First-principles data

PBEsol at r2SCAN's lattice predicts that the complex formed by interstitial C and a B substitutional in cubic carbon [Fd-3m, no. 227] (charge 0, C1 but nearly Cs symmetry, local vibrational mode: the highest of 2, mainly a stretch of C-C) has a mode frequency (harmonic) of 2042 1/cm.
r2SCAN gives a Co atom occupying a Si lattice site in sinoite (disilicon dinitride oxide) (net spin 4 μB at charge -1 and 3 μB at charge -2) (remark: such values missed their lab check) a 0 K emission peak width (FWHM) for capture of a CBM electron by the -1 charge state of 0.55 eV and a PL FWHM (0 K, hole capture, initial charge -2) of 0.55 eV.
DD-RSH-CAM predicts that interstitial Pd in α-TeO2 [P41212] (remark: a lower state may be missing; this method missed its lab check on levels) has a no-phonon line energy for hole trapping by the defect in charge state 0 of 2.86 eV, a Franck–Condon shift for hole capture at charge 0 of 1.57 eV, a mean phonon energy ħω for hole capture at q = 0 of 37 meV, a Huang–Rhys factor S (lower bound, hole capture, q = 0) of 42.8, a crossing-point barrier for nonradiative multiphonon hole capture by the center in charge state 0 of 0.27 eV and a luminescence band maximum for radiative capture of a hole by the defect with charge 0 of 1.29 eV.
PBEsol on r2SCAN geometries gives solute Fe atoms in trigonal Ni2Al3 [P-3m1, no. 164] (rich limits set by the pure elements or spontaneous vacancies, ignoring other compounds) (remark: the same calculation in r2SCAN missed its lab check) an equilibrium Ea for Al-vacancy-assisted diffusion from the ground-state site, Ni-rich of 2.98 eV and an activation energy for Al-vacancy-mediated diffusion at equilibrium under Al-rich conditions, referenced to the most stable site of 6.35 eV.
B3LYP-D4/C-PCM gives Ge(GeH3)(OH)2-OGeH3 (solvent: water) (before any attack on the bond shown by the dash) an internuclear distance of the scissile Ge–O bond to the leaving group of 1.791 Å.
rev-vdW-DF2 predicts that the reaction Ir(C2H4)2(acac)* → Ir(CH3C(O)CC(CH3)O)(C2H4)2* + H* on Ir(111) precovered with 5.6 CO per nm² (1.61 nm² cell, acac: acetylacetonate) (remark: the barrier may be too high, as the path starts above the reactants' lowest state) has a breaking C-H bond distance at the TS of 1.45 Å, a modulus of the imaginary harmonic frequency of the transition structure on a rigid slab of 663 1/cm, a net adsorbate charge at the transition state from Bader analysis of -0.03 e and a zero-point energy correction to the forward activation energy of -0.23 eV.
r2SCAN gives an O atom (bonded to 2 Ga and 1 Zn at 1.81 to 2.09 Å) in amorphous Ga-Zn oxide (Ga:Zn = 5:1) (defect-free, quenched sample 8) (remark: such values missed their lab check; a learned potential made the glass) a ¹⁷O quadrupole coupling C_Q (eQV_zz/h) of 5.23 MHz and an electric-field-gradient (EFG) asymmetry η of 0.51.
transition-state theory on rev-vdW-DF2//r2SCAN+rVV10 predicts that the reaction O-Ni(acac)* + H2S → O-Ni(SH)* + Hacac (co-reactant's ligand exchange; following O-H* + Ni(acac)2 → O-Ni(acac)* + Hacac; the grafted Ni is bonded to one O and one OH of the surface) on α-cristobalite SiO2(101) terminated by 4.9 non-geminal single silanol groups per nm² (1.63 nm² cell) (remark: r2SCAN+rVV10 missed its lab check on barriers; the products lie above the transition state) has a decadic logarithm of the rate per available site in 1/s, from the gas phase over the barrier, at 1 Torr and 200 °C of 4.4, a decadic logarithm of the rate per available site in 1/s, from the gas phase over the barrier, at 1 Torr and 300 °C of 4.0, a decadic logarithm of the rate per available site in 1/s, from the gas phase over the barrier, at 1 Torr and 400 °C of 3.7, a log10 of the rate constant in s⁻¹ from the adsorbed state at 100 °C of 10.5, a log10 of the rate constant in s⁻¹ from the adsorbed state at 200 °C of 10.9 and a log10 of the rate constant in s⁻¹ from the adsorbed state at 300 °C of 11.1.
r2SCAN gives an extra Rh atom in amorphous sp²-bonded BN (charge 0, mean over cells) (remark: the glass is a bond-switching model; the guest binds to a flaw of the glass in some cells) a QTAIM charge of Rh at the start of migration of 0.21 e, a net spin moment at the start of migration of 1 Bohr magnetons, a distance from Rh to its nearest atom at the start of migration of 1.99 Å and a lattice strain energy of the amorphous network before the migration jump of -0.58 eV.
LAK on r2SCAN geometries gives an O atom (bonded to 4 Zn; 3.45 Å from the defect) at an O vacancy (charge +2; the missing O was bonded to 4 Zn; nearest metals Zn at 1.7 Å, Zn at 2.4 Å, Zn at 2.7 Å, Zn at 2.9 Å and In at 3.1 Å) in amorphous In-Zn oxide (In:Zn = 1:5) (remark: such values missed their lab check; a learned potential made the glass; includes a lasting rearrangement of the glass) a ¹⁷O quadrupole coupling C_Q (eQV_zz/h) of 1.66 MHz.
HSE06 gives interstitial Si near the interface of SiO2 on Si(001) (model 3) (4.2 Å into the amorphous SiO2 from interface 1, bonded to 4 O at charge +2, bonded to 3 O + 1 Si at charge 0) (remark: one site in one model; shallow levels aren't counted; the defect moves or rebonds away from this site) a q(EF = E_VBM), Si of 1 e and a most stable charge state for a Fermi level at the Si conduction-band edge of 0.00 e.
PBEsol predicts that grain boundary diffusion of Zn along the Σ7 (321)[-111] symmetric tilt boundary in fcc Rh (remark: the same calculation in r2SCAN missed its lab check) has a segregation energy referenced to the solute's lowest-energy site in bulk Rh (negative values favor segregation) of -0.22 eV.
rev-vdW-DF2 gives Si2H6 adsorbed on Co/Si-terminated CoSi(100) precovered with 3.4 CO per nm² (1.17 nm² cell) (remark: it may split as it lands) a Bader charge on the adsorbate (net) of 0.02 e, an adsorption-induced work function change of 0.04 eV and a largest harmonic frequency of the adsorbed species of 2111 1/cm.
HSE06 on r2SCAN geometries gives an In atom (bonded to 4 O at 2.01 to 2.15 Å) in amorphous indium zinc oxide with an atomic In:Zn ratio of 1:1 (defect-free, quenched sample 7) (remark: such values missed their lab check, which had only other elements; a learned potential made the glass) a ¹¹⁵In quadrupolar coupling constant C_Q of 307 MHz.
r2SCAN+rVV10 gives the reaction Zr-O + HBr → Zr-Br + H-O of one molecule with one Zr-O bond in amorphous ZrO2 (at one 2.05 Å bond picked as typical, with the attacked Zr bonded to 7 O, and the leaving O to 3 Zr at angles of 98° and 140° to the bond, in the product) (remark: a learned potential made the glass; other bonds change too; the molecule falls apart with no barrier; the attacked bond doesn't fully break) an internuclear distance r between the attacked zirconium and the leaving oxygen of 2.23 Å, a Zr–Br distance (attacked atom to the molecule's Br) of 2.68 Å, a separation between the incoming molecule's Br and the transferred H of 2.61 Å and a distance between the leaving O and the transferred H of 0.99 Å.
HSE06 on r2SCAN geometries gives Cr_Al at a c-type screw threading dislocation in hexagonal aluminium nitride [P6_3mc, no. 186] (Burgers vector [0001], line along [0001], lowest core structure found, one defect per 10.0 Å of line) (remark: the same calculation in r2SCAN missed its lab check in Si) a defect–dislocation binding energy at midgap EF, q = -1 at the core and q = 0 in the bulk, positive for attraction of 2.08 eV, a binding energy to the dislocation in charge state +1 (positive = attractive) of 1.03 eV, a binding energy to the dislocation in charge state 0 (positive = attractive) of 2.00 eV, a binding energy to the dislocation in charge state -1 (positive = attractive) of 2.86 eV and a binding energy to the dislocation in charge state -2 (positive = attractive) of 4.14 eV.
r2SCAN with half a core hole gives an O atom (neighbours Ga at 1.86 Å (which has 4 O), Ga at 1.89 Å (6 O), In at 2.17 Å (6 O)) in amorphous indium gallium oxide with an atomic In:Ga ratio of 2:1 (defect-free, quenched sample 8, 1 eV broadening, energy scale calibrated to ZnO's measured peak) (remark: not checked against measurements; a learned potential made the glass) a cross section at the 1st of 2 maxima in the O K-edge NEXAFS spectrum of 1.12 Mb and an O K-edge XAS intensity at the top of peak 2 of 2 (as a cross section) of 0.99 Mb.
rev-vdW-DF2 gives a single Sn adatom on clean RuAl(110) (remark: the same calculation in r2SCAN+rVV10 missed its lab check on barriers) a lowest hopping diffusion barrier of 0.700 eV.
r2SCAN+rVV10 on rev-vdW-DF2 geometries gives an ordered monolayer of the carboxylic acid C11H5F17O2 (R-COOH → RCOO* + ½ H2, R = 1H,1H,2H,2H-perfluorodecyl) on bare ZrN(100) surface (3.18 molecules per nm², 2 per cell) (remark: not checked against measurements) a monolayer formation energy per molecule from the uncoated substrate and the vapor (negative values favorable) of -3.92 eV and a Φ_bare of 2.28 eV.
optB88-vdW//rev-vdW-DF2 predicts that the reaction Sc(Me-amd)3* → Sc(CH3NC(CH3)NCH2)(Me-amd)2* + H* on Al/Sc-terminated Al3Sc(111) precovered with 15.3 Al per nm² (2.03 nm² cell, Me-amd: N,N'-dimethylacetamidinate) (remark: the same calculation in rev-vdW-DF2 missed its lab check on clean surfaces' barriers; the surface itself rearranges; the layer rearranges into a higher form than its reference, and a lower one may exist) has an activation energy from the adsorbed reactant of 1.51 eV and an ETS − E(gas-phase reactant) of -1.92 eV.
r2SCAN on HSE06 geometries gives the complex formed by a La atom occupying an Al lattice site and a Ga atom occupying an Al lattice site in sapphire (aluminium oxide) (charge +2, spin 1, about C1 symmetry, nucleus: La with 10 O at 2.14 to 3.01 Å, part of the defect, 4.19 Å from the atom with the most spin) (remark: the isotropic part lacks core polarization) an isotropic HFCC for lanthanum-139 of 57.4 MHz and a lanthanum-139 axial hyperfine parameter b (with A∥ = a + 2b) of 22.2 MHz.
r2SCAN ΔSCF on r2SCAN+rVV10 geometries gives an I atom (bonded to Si of the surface) of reacted HfI4 (split into HfI2 (on Ni and Si), I (on Ni) and I (on Si)) on bare, unpassivated NiSi(010) (space group No. 62, Pnma setting, b shortest) (coverage 0.89 per nm²) (remark: its lab check passed, but had no case like this; the thin slab distorts; the surface is metastable, as it has a lower form; other products may be lower) an EB(I 3d5/2) (EF = 0, calibrated to one experimental line) of 619.22 eV.
G0W0@ωB97X-D3(BJ)//ωB97X-D3(BJ) predicts that gaseous SO2Br2 (name: dibromodioxosulfur) has a binding energy of occupied level 1 counted down from the HOMO, degenerate levels counted once of 11.5 eV, a binding energy of occupied level 2 counted down from the HOMO, degenerate levels counted once of 11.6 eV, a binding energy of occupied level 3 counted down from the HOMO, degenerate levels counted once of 11.8 eV, a binding energy of occupied level 4 counted down from the HOMO, degenerate levels counted once of 12.3 eV, a binding energy of occupied level 5 counted down from the HOMO, degenerate levels counted once of 12.7 eV and a binding energy of occupied level 6 counted down from the HOMO, degenerate levels counted once of 13.7 eV.
HSE06 on r2SCAN geometries predicts that a Ga atom (bonded to 4 O; to 5 O without the defect; 2.92 Å from the defect) at an O vacancy holding two H (charge +2; as one H on metal and a hydroxyl; the missing O was bonded to 1 In, 1 Ga and 1 Zn; nearest metals Ga at 2.0 Å, In at 2.2 Å, Zn at 2.2 Å, Ga at 3.2 Å and Ga at 3.8 Å) in amorphous In-Ga-Zn oxide (In:Ga:Zn = 1:4:1) (remark: such values missed their lab check; a learned potential made the glass) has a ⁷¹Ga QCC (C_Q) of 34.7 MHz.
r2SCAN molecular dynamics gives the recoil ejection of F from the surface of initially clean Al(110) with 8.9 F atoms added per nm² (kick along the outward normal to the F atom, which has 1 F-Al bond to the surface and is outermost, 0.90 nm² cell at 0 K, one trajectory after a recoil of 8.492 eV) a vertical rise Δz of F at 6.02 fs of 0.54 Å, a vertical rise Δz of F at 13.06 fs of 1.06 Å, a vertical rise Δz of F at 20.13 fs of 1.50 Å, a vertical rise Δz of F at 30.59 fs of 2.01 Å, a vertical rise Δz of F at 43.24 fs of 2.52 Å and a vertical rise Δz of F at 57.59 fs of 3.01 Å.
rev-vdW-DF2 gives acac(ads) → CH3CCHC(CH3)O(ads) + O(ads) on CoSi2(110) with mixed Co/Si termination (acac: acetylacetonate) (remark: not checked against measurements) a ΔEr (each adsorbed species calculated separately) of -1.22 eV.
r2SCAN with half a core hole predicts that an O atom (of a hydroxyl; neighbours Zn at 1.96 Å (which has 4 O), Zn at 2.01 Å (4 O), In at 2.28 Å (6 O); H at 0.981 Å; 0.98 Å from the defect) at interstitial H (charge +1; as a hydroxyl; nearest metals Zn at 2.5 Å, Zn at 2.5 Å, Ga at 2.5 Å, In at 2.7 Å and In at 3.2 Å) in amorphous In-Ga-Zn oxide (In:Ga:Zn = 2:1:2) (1 eV broadening, energy scale calibrated to ZnO's measured peak) (remark: such values missed their lab check; a learned potential made the glass) has a leading-edge position of the O K-edge XAS at σ_abs = 0.25 Mb of 534.17 eV, an absorption-weighted mean photon energy ⟨E⟩ at the O K edge from 528 to 548 eV of 540.16 eV and an O K-edge absorption peak energy (single peak) of 540.0 eV.
HSE06 on r2SCAN geometries gives Y_Sr-doped cubic SrTiO3 (Pm-3m) at 6.25% Sr-site occupancy (1.0×10^21 cm^-3) (periodic array of neutral dopants, at the undoped r2SCAN lattice, no spin-orbit coupling) (remark: not checked against measurements; forms that distort the whole host were lower) a Fermi energy measured from the bottom of the conduction band in the dopant-free host with as many added electrons and a uniform neutralizing background of 0.178 eV.
HISS gives interstitial O near the interface of SiO2 on Si0.75Ge0.25(110) strained to Si (0.3 Å into the Si0.75Ge0.25 from interface 1, bonded to 2 Si at charge 0, bonded to 2 Si at charge -2) (remark: one site in one model; one charge is only metastable; the same calculation in HSE06 missed its lab check) a trap energy ET − EV for the 0/-2 transition, with respect to the Si0.75Ge0.25 valence band of 2.88 eV.
DD-PBE0 on HSE06 geometries gives the complex formed by a Sn atom occupying a Ga lattice site and a N atom occupying an O lattice site in beta-gallia [C2/m, no. 12] (charge +1, spin 1/2, on the Ga site with 6 O at a mean 2.00 Å and the O site with 3 Ga at a mean 1.87 Å, about Cs symmetry, nucleus: O with 3 Ga at 1.84 to 1.97 Å, 2.91 Å from the atom with the most spin) a ¹⁷O Fermi contact term of -6.67 MHz, an anisotropic ¹⁷O hyperfine coupling constant b (A∥ = a + 2b) of -5.21 MHz, a ¹⁷O nuclear quadrupole coupling e²Qq/h of 5.97 MHz and a spin density integrated over the atom's Voronoi cell of 0.029 electrons.
r2SCAN on r2SCAN+rVV10 geometries gives reacted HCl (split into Cl (on Hf) and H (on O)) on amorphous HfO2 bearing 6.7 fluorine atoms per square nanometer (coverage 0.84 per nm²) (remark: one small patch, and a learned potential made the glass; the surface is metastable, as it has a lower form; other products may be lower) an adsorbate-induced vacuum level shift relative to the adsorbate-free surface of 0.39 eV.
B3LYP-D4/C-PCM with no outer waters gives [Ru(C3H2O4)3]3- (solvent: water) (octahedral, doublet, ligand bound by 6 carboxyl O; ligand, in any protonation state: malonate) a zero-point energy of 432.8 kJ mol⁻¹ and a number of atoms directly bonded to the ruthenium atom of 6.